Compound & Space group & System & Method & Remark & Result \\
\hline
AlIr2ZrY & No. 119 & -2.4% uniaxial strain along [001] & HSEsol+SOC & - & volume per atom 19.3 Å^3/atom \\
Ge3PbC4 & No. 6 & - & DFT (r2SCAN) & doubtful: the cell is unstable against strain in DFT & bulk elastic modulus 69 GPa \\